First-principles data

amorphous InGaZnO4 of low density (5.53 g/cm³), O atom (bonded to 4 In; 3.92 Å from the defect) at an O vacancy (charge 0; the missing O was bonded to 2 In and 1 Ga; nearest metals Ga at 1.2 Å, In at 1.8 Å, In at 2.6 Å, Ga at 3.3 Å and Zn at 3.6 Å) | LAK on r²SCAN geometries (remark: such values missed their lab check; a learned potential made the glass) | C_Q(¹⁷O): -1.75 MHz